Simulation summary

m-HfO2, substitutional vanadium on the Hf site, M_tot = 1 μ_B at q = +2, M_tot = 0 μ_B at q = +1
functional: r2SCAN meta-GGA
remark: the same atoms are lower as another defect; one charge would lose its carrier to a band; the host also self-traps holes; such energies were too low in their lab check
vertical photoionisation energy for hole release from charge state +2: 0.72 eV